First-principles data

With r²SCAN+rVV10, we obtain for non-crystalline Al0.55Ba0.35B0.1Ox (remark: a learned potential made the glass) a high-frequency dielectric constant of 2.87 and a total static dielectric constant of 9.86.